Calculated properties

Within LAK on r²SCAN geometries, Pmc2₁ MgZnO2 with an Hf-for-Zn substitution level of 3.12% (6.6×10²⁰ cm⁻³) (long-range-ordered alloy, regularly spaced neutral dopants, constrained to the pristine r2SCAN cell, no SO coupling) (remark: not checked against measurements) is found to have a mean energy of the Hf d level in the conduction band (above the valence band edge) of 6.13 eV, a bottom of the Hf d level in the conduction band (above the valence band edge) of 5.71 eV, a top of the Hf d level in the conduction band (above the valence band edge) of 6.66 eV, a filling of the Hf d level in the conduction band of 0.0 % and a share on Hf of the Hf d level in the conduction band of 42 %.
Within ωB97X-D3(BJ), an intermediate of the gas-phase reaction Ru(C2H5)Cp(CO)2 + HOSiH2OSiH2OH → Ru(OSiH2OSiH2OH)Cp(CO)2 + C2H6 (singlet, whose only reacting bonds are the old Ru-C and the old H-O and the new H-C; path: proton relay through the neighboring OH; second reactant: a molecular model of a pair of neighbouring silanols; surface modeled: silica) is found to have a Ru-C distance (bond that the reaction breaks) of 2.54 Å, a Ru-C Mayer bond order (bond that the reaction breaks) of 0.34, a H-O distance (shorter bond that the reaction breaks) of 1.01 Å, a H-O Mayer bond order (shorter bond that the reaction breaks) of 0.82, a H-O distance (longer bond that the reaction breaks) of 2.09 Å and a H-O Mayer bond order (longer bond that the reaction breaks) of 0.05.
Within r²SCAN on HSE06 geometries, the Zn_Si–Cr_i center in c-elemental silicon (charge 0, spin 2, about Cs symmetry, nucleus: Si with 4 Si at 2.33 to 2.41 Å and 1 Cr at 2.55 Å, 2.55 Å from the atom with the most spin) (remark: the isotropic part lacks core polarization) is found to have an isotropic ²⁹Si hyperfine coupling a of 9.87 MHz and an axial ²⁹Si hyperfine coupling b (A∥ = a + 2b) of 0.83 MHz.
Within a collision-limit estimate on PBE0-D3(BJ), the gas-phase reaction Ti(CF3)(OMe)3 → Ti(OMe)3 + CF3 (remark: not checked against measurements) is found to have a log10 of an upper bound on the high-pressure rate constant in s⁻¹ (200 °C) of -6.5, a log10 of an upper bound on the high-pressure rate constant in s⁻¹ (300 °C) of -1.9 and a log10 of an upper bound on the high-pressure rate constant in s⁻¹ (400 °C) of 1.4.
Within r²SCAN, a Zn atom (neighbours O at 1.96, 1.98 and 2.03 Å; H at 1.65 Å; nearest metal In at 3.13 Å; 1.65 Å from the defect) at an O vacancy holding one H (charge -1; as H on metal; the missing O was bonded to 2 In and 1 Zn; nearest metals In at 1.5 Å, In at 1.8 Å, Zn at 2.1 Å, Ga at 3.3 Å and Zn at 3.5 Å) in low-density non-crystalline InGaZnO4 (mass density 5.24 g/cm³) (remark: not checked against measurements; a learned potential made the glass; it may ionize in a larger cell; metals trap two of the electrons, and in HSE06 such forms are almost never as stable as charge +1; without the cell's charged background, about 0.2 eV higher per unit of positive charge; with the core hole its sign may differ) is found to have an initial-state Zn 1s binding-energy shift (relative to its element's mean in the defect-free film) of 0.19 eV and an initial-state Zn 1s binding-energy shift (relative to the same atom without the defect) of 0.64 eV.
Within HSE, the Ti_Hf–F_i center in m-hafnium dioxide (charge -2, spin 1/2, about C1 symmetry, nucleus: O with 1 Ti at 1.97 Å and 2 Hf at 2.05 to 2.08 Å, 1.97 Å from the atom with the most spin) is found to have an isotropic ¹⁷O hyperfine coupling a of 3.60 MHz, an axial ¹⁷O hyperfine coupling b (A∥ = a + 2b) of -0.54 MHz, a quadrupole coupling eQVzz/h of ¹⁷O of -1.29 MHz, a field-gradient asymmetry η of 0.63, a net spin on the atom (in its Voronoi cell) of -0.002 electrons and a net s spin on the atom (in its PAW sphere) of -0.001 electrons.
A Na_W center in tungsten semicarbide (W2C) in #162 was studied in r²SCAN (remark: not checked against measurements), where its solution energy (against bulk Na and bulk W) equals 1.58 eV.
Within GGA-PBEsol, the band of the O-H stretch of OH bonded to Si (one mode per cell) at the reacting site before the step O-Ru(C5H5)* + HCOOH → O-Ru(O2CH)* + CpH (earlier: RuCp2 binds at O-H and loses Cp as CpH) on (101)-oriented alpha-cristobalite SiO2 with 4.9 Q3 Si-OH surface sites per nm² (slab model with a cell area of 1.6 nm²) (remark: not checked against measurements; rough, from few k-points) is found to have an infrared intensity (per cell, summed over both in-plane directions) of 360 km/mol.
The etch step (*Si)2SiCl2 + Cl2(g) → (*Si)SiCl3 + *SiCl (Cl2 breaking the Si-Si back bond; once the site has reacted with 1 Cl2) on (2×1)-reconstructed Si0.5Ge0.5(100) surface with each dimer atom terminated by one chlorine atom (initial coordination shell of Si: two Cl at 2.04 and 2.06 Å, two Si at 2.33 and 2.33 Å, rupture of the 2.33 Å bond, supercell area 1.22 nm²) was studied in rev-vdW-DF2//r²SCAN+rVV10 (remark: r2SCAN+rVV10 missed its lab check on barriers; a higher saddle may lie on the way; a lower path may exist; includes the strain of a crowded layer; one random arrangement of the alloy), where its activation barrier (from the adsorbed state) equals 0.85 eV, its transition-state energy (relative to the separated reactants) equals 0.65 eV, its reverse barrier equals 3.08 eV and its overall barrier (largest rise from any state to a later one) equals 0.85 eV.
An Au_Hf center in hafnium zirconate (HfZrO4) in #7 (polar orthorhombic phase, Hf and Zr in alternate (001) planes, charge 0, spin 1/2, about C1 symmetry, nucleus: O with 1 Au at 2.05 Å, 1 Hf at 2.19 Å and 2 Zr at 2.20 to 2.32 Å, 2.56 Å from the atom with the most spin) was studied in PBEsol on HSE06 geometries, where its isotropic ¹⁷O hyperfine coupling a equals -10.8 MHz, its axial ¹⁷O hyperfine coupling b (A∥ = a + 2b) equals -5.39 MHz, its quadrupole coupling eQVzz/h of ¹⁷O equals -6.00 MHz and its net spin on the atom (in its Voronoi cell) equals 0.030 electrons.
Within DD-r²SCAN, the Ca_Al–Zr_Al center in α-aluminium oxide (global-minimum configuration found for each charge state) (remark: not checked against measurements) is found to have a transition level above valence band (+1/0) of 1.64 eV, a pressure coefficient of the transition level's height above the valence band (+1/0) of -3 meV/GPa and a pressure coefficient of the transition level's depth below the conduction band (+1/0) of 54 meV/GPa.
Within r²SCAN on HSE06 geometries, interstitial Mo in wurtzite GaN in P63mc (charge +1, spin 1/2, about C3v symmetry, nucleus: Mo with 6 N at 2.25 to 2.36 Å and 6 Ga at 2.30 to 2.69 Å, part of the defect and with the most spin) (remark: not checked against measurements) is found to have a quadrupole coupling eQVzz/h of ⁹⁵Mo of -3.75 MHz.
Within DD-r²SCAN, a Be_Ga center in cubic gallium(III) phosphide (global-minimum configuration found for each charge state) (remark: not checked against measurements) is found to have a relaxation volume (charge -1, Fermi level at the valence band top) of -10.9 Å³, a relaxation volume (charge -1, Fermi level at the conduction band bottom) of -8.1 Å³, a slope of the formation energy with tensile biaxial strain in the (001) plane (charge -1, Fermi level at the valence band top) of 71 meV/% and a slope of the formation energy with tensile strain under uniaxial stress along [110] (charge -1, Fermi level at the valence band top) of 35 meV/%.
Within r²SCAN, indium(III) arsenide (InAs) in #216 (equitriaxial tensile stress state) is found to have a distance between the In-As neighbours that the load stretches most (at 0% mean linear strain) of 2.646 Å, a distance between the In-As neighbours that the load stretches most (at 0.8% mean linear strain) of 2.667 Å, a distance between the In-As neighbours that the load stretches most (at 2% mean linear strain) of 2.699 Å, a distance between the In-As neighbours that the load stretches most (at 4% mean linear strain) of 2.752 Å, a distance between the In-As neighbours that the load stretches most (at 6% mean linear strain) of 2.804 Å and a distance between the In-As neighbours that the load stretches most (at 8% mean linear strain) of 2.857 Å.
Within r²SCAN-D4//rev-vdW-DF2, the sublimation Li2(hmds)2(C4H10O)2(s) → Li2(hmds)2(C4H10O)2(g) (C4H10O has SMILES CCOCC) (P-4n2 phase, molecular solid, 2 formula units in each primitive cell) (remark: the same calculation in rev-vdW-DF2 missed its lab check on differences between like compounds) is found to have a sublimation enthalpy at 298 K of 129.3 kJ/mol.
A Ga atom (bonded to 5 O at 1.88 to 2.02 Å) (the higher in coupling of 2 such) in amorphous In-Ga-O with In:Ga = 1:5 (quenched sample no. 8, free of defects) was studied in r²SCAN with semicore states (remark: such values missed their lab check; a learned potential made the glass), where its quadrupole coupling C_Q of ⁷¹Ga equals 17.8 MHz.
an P atom inserted into amorphous W64B20N16 (atom relaxed after insertion at the largest voids, unweighted mean over sites) was studied in r²SCAN (remark: a learned potential made the glass), where its Bader charge of P (at the easiest hop's saddle) equals -0.82 e, its Bader volume of P (at the easiest hop's saddle) equals 15.2 Å³, its magnetic moment of P (at the easiest hop's saddle) equals 0 μB and its distance from P to its nearest atom (at the easiest hop's saddle) equals 2.16 Å.
Within B3LYP-D4/C-PCM, the intermediate in the aqueous oxidation of the Si-Sn bond of SiH3-SnH3 (a cluster model of SiGeSn) by peracetic acid (3 further explicit waters, etchant at 1 mol/L, multistep oxidation; at this point: adduct) is found to have a Si-Sn distance (bond to the leaving group) of 3.107 Å, a Si-O distance (new bond) of 1.777 Å and an angle between the new bond and the bond to the leaving group of 165 degrees.
Within transition-state theory on r²SCAN+rVV10, the reaction Si-O + HCl → Si-Cl + H-O of one molecule with one Si-O bond in borophosphosilicate glass (BPSG) with 3 B and 2 P atoms per 14 Si atoms (Si28B6P4O75 cell) (one site selected for a low-lying product, d(Si–O) = 1.6 Å, ∠Si–O–B = 140°, attacked Si with 4 O neighbors, leaving O with 1 B and 1 Si) (remark: not checked against measurements; the glass is a bond-switching model; rough, as the saddle's unstable mode wasn't resolved; no tunnelling or back reaction) is found to have a log10 of the prefactor in s⁻¹ (including the zero-point term, 25 °C) of 11.1, a log10 of the rate constant in s⁻¹ (once the molecule is beside the bond, 400 °C) of -2.7, a log10 of the rate per bond in s⁻¹ (in equilibrium with the gas at 1 bar, 400 °C) of -6.9, a log10 of the prefactor in s⁻¹ (including the zero-point term, 400 °C) of 11.6, a log10 of the rate constant in s⁻¹ (once the molecule is beside the bond, 900 °C) of 3.5 and a log10 of the rate per bond in s⁻¹ (in equilibrium with the gas at 1 bar, 900 °C) of -1.7.
The Ge_Al–Zr_Al center in wurtzite aluminium nitride (global-minimum configuration found for each charge state) was studied in DD-r²SCAN (remark: the pair may not be bound; not checked against measurements), where its lowest principal value of the elastic dipole (positive if it expands the crystal) (charge +2, Fermi level at the valence band top) equals 7.3 eV, its middle principal value of the elastic dipole (positive if it expands the crystal) (charge +2, Fermi level at the valence band top) equals 9.1 eV and its highest principal value of the elastic dipole (positive if it expands the crystal) (charge +2, Fermi level at the valence band top) equals 20.5 eV.
interstitial F at the coincidence interface of Al-terminated θ-CuAl2(001) with Ti(0001) (most stable site, one solute atom per 1.08 nm², matched at 3:15 surface cells, rotated by 15°, Ti strained by 0.1% and -3.6%) was studied in r²SCAN (remark: an idealized interface, with no sites tried inside the Ti; the partner has distorted; the host has moments that may be an artifact; the interface was relaxed in a higher electronic state), where its shortest F-Ti distance from the solute equals 1.97 Å, its Hirshfeld magnetic moment of the F solute equals 0.01 μB and its Voronoi volume of the F solute equals 13.3 Å³.
A C atom (in C4H10O3P; bonded to 3 H and C) of reacted BuPO3H2 (split into C4H10O3P (on Ti) and H (on Ti)) on clean (100) surface of TiN (coverage 0.56 × 10¹⁴ cm⁻²) was studied in r²SCAN ΔSCF on r²SCAN+rVV10 geometries (remark: its lab check passed, but had no case like this; other products may be lower; the hole is probably overscreened in this small cell; a charge-transfer final state, so the main line may lie higher), where its core-level C 1s binding energy (from the Fermi level, calibrated to one measured line) equals 286.37 eV.
SiH2Cl2 adsorbed on Si-terminated TaSi2(10-12) precovered with 9.2 Cl per nm² (1.53 nm² cell) was studied in r²SCAN+rVV10//rev-vdW-DF2 (remark: the same calculation in rev-vdW-DF2 missed its lab check on clean surfaces; the surface itself rearranges; the layer rearranges into a lower form than its reference; it may split as it lands; may include a further rebuilding of the surface; the layer is metastable), where its adsorption energy (negative if bound) equals -0.32 eV.
AlHCl* dissociating to AlCl* + H* on Al/Cu-terminated θ-CuAl2(101) was studied in RPBE//rev-vdW-DF2, where its activation barrier from the adsorbed reactant equals 0.27 eV.
A freestanding 0.65-nm-thick (110)-oriented thin film of Ru2Al3 in #139 (3 atomic layers thick, [1-1-1] transport direction, T = 300 K) was studied in PBEsol + non-self-consistent spin-orbit coupling on rescaled r²SCAN geometries (remark: not checked against measurements), where its ballistic conductance per width (Fermi level shifted by -0.2 eV) equals 3.66 G₀/nm, its ballistic conductance per width (Fermi level shifted by -0.1 eV) equals 4.13 G₀/nm, its ballistic conductance per width (Fermi level shifted by +0.1 eV) equals 4.21 G₀/nm and its ballistic conductance per width (Fermi level shifted by +0.2 eV) equals 4.16 G₀/nm.
HCOOH* → HCO* + OH* on Rh(100) was studied in rev-vdW-DF2 (remark: not checked against measurements), where its reaction energy (each species adsorbed separately) equals -0.73 eV.
an O vacancy near the interface of amorphous Al2O3 on bixbyite In2O3(001) (4.1 Å into the amorphous Al2O3 from interface 2, at a site bonded to 3 Al) was studied in HSE (remark: one site in one model; one charge is only metastable; this method missed its lab check), where its transition level above valence band of bixbyite In2O3 (+1/0) equals 3.84 eV, its transition level below conduction band of bixbyite In2O3 (+1/0) equals -1.24 eV, its transition level above valence band of amorphous Al2O3 (+1/0) equals 3.54 eV and its transition level below conduction band of amorphous Al2O3 (+1/0) equals 1.89 eV.
gas-phase CoI(CO)3 fragmentation yielding CoI(CO)2 and CO was studied in CCSD(T)//ωB97X-D3(BJ) (remark: not checked against measurements; some of this molecule's thresholds have a large triples correction; a ground state's spin is unsure), where its bond dissociation energy at 0 K equals 1.11 eV.
An ordered monolayer of the thiol C6H5F9S (R-SH → RS* + ½ H2, R = 1H,1H,2H,2H-perfluorohexyl) on clean platinum (111) surface (3 molecules/nm², 1 per cell) was studied in rev-vdW-DF2 (remark: this kind of calculation missed its lab check; such tilts were far too large), where its tilt of the tails from the surface normal equals 53 degrees.
β-Ga2O3 (C2/m) with Ti on 8.33% of the Ga sites (3.2×10²¹ cm⁻³) (periodic array of neutral dopants, site beside 6 O, at the undoped r2SCAN lattice, no spin-orbit coupling) was studied in LAK on r²SCAN geometries (remark: not checked against measurements), where its mean energy of the majority-spin Ti d level in the conduction band (above the valence band edge) equals 4.85 eV, its bottom of the majority-spin Ti d level in the conduction band (above the valence band edge) equals 4.57 eV, its top of the majority-spin Ti d level in the conduction band (above the valence band edge) equals 5.16 eV, its filling of the majority-spin Ti d level in the conduction band equals 0.0 % and its share on Ti of the majority-spin Ti d level in the conduction band equals 83 %.
The reaction AlMe3 → AlMe2* + Me* (dissociative adsorption) on bare Cu2O(111) (computational cell spanning 1.24 nm^2) was studied in r²SCAN+rVV10 (remark: the reference surface relaxed to a lower form; the saddle covers only part of the step), where its change in the cell's outward dipole (at the transition state, from the surface before the step) equals 0.34 e Å.
polar orthorhombic (Pca21) Hf0.5Zr0.5O2 ((101) film at -2% biaxial strain, one quasi-random Hf16Zr16O64 cell, uniform polarization reversal with oxygen crossing the cation planes, through Pbcm) was studied in DFT-LDA (remark: not checked against measurements), where its switching barrier equals 124.8 meV per formula unit and its spontaneous polarization (half the charge switched along c) equals 65.1 μC/cm².